First-principles data

Q: What does HSE06 on r²SCAN geometries give for a Zn atom (bonded to 3 O; to 4 O without the defect; 3.30 Å from the defect) at interstitial H (charge -1; as H on metal; nearest metals Ga at 1.7 Å, Zn at 1.8 Å, Zn at 2.1 Å, Zn at 3.3 Å and Ga at 3.7 Å) in InGaZnO4 in a low-density amorphous state at 5.53 g/cm³ (remark: such values missed their lab check; a learned potential made the glass; usually not the lowest form at this charge; includes a lasting rearrangement of the glass)?
A: The ⁶⁷Zn quadrupolar coupling constant C_Q is 51.6 MHz.